Computed values

Q: What does r2SCAN+rVV10 give for a surface Cu atom (bonded to 8 Cu, and to C of the adsorbate; 0.1 Å above the adsorbate-free surface's top heavy atom; one of 2 alike) beside intact adsorbed aniline on clean Cu(100) (surface coverage 0.99 nm⁻²)?
A: The smallest bonded Cu–Cu distance is 2.51 Å, the longest Cu-Cu bond distance is 2.57 Å and the surface–adsorbate Cu–C bond length is 2.44 Å.